DFT results

formula; system; method; result
third intermediate in the aqueous cleavage of the Sb-O bond of Sb(OH)2-OSb(OH)2 (a cluster model of the native oxide of a III-V compound of Sb) by F⁻; "3 further explicit waters, etchant at 1 mol/L, associative path; at this point: adduct"; B3LYP-D4/C-PCM; "Sb-O distance (bond to the leaving group) 2.560 Å; Sb-F distance (new bond) 2.103 Å; angle between the new bond and the bond to the leaving group 172 degrees"
first intermediate in the aqueous cleavage of the Sb-O bond of Sb(OH)2-OSb(OH)2 (a cluster model of the native oxide of a III-V compound of Sb) by F⁻; "3 further explicit waters, etchant at 1 mol/L, associative path; at this point: adduct"; B3LYP-D4/C-PCM; "Sb-O distance (bond to the leaving group) 2.007 Å; Sb-F distance (new bond) 2.335 Å; angle between the new bond and the bond to the leaving group 84 degrees"
gaseous Sb(OEt)⁻; doublet, anion of: ethoxoantimony; ωB97X-D3(BJ); Sb-O distance 2.045 Å
gaseous SbO2F⁻; doublet, anion of: fluorodioxoantimony; ωB97X-D3(BJ); "Sb-O distance (center to ligand) 1.844 Å; Sb-F distance 1.971 Å; F-Sb-O angle 103 degrees; O-Sb-O angle 120 degrees"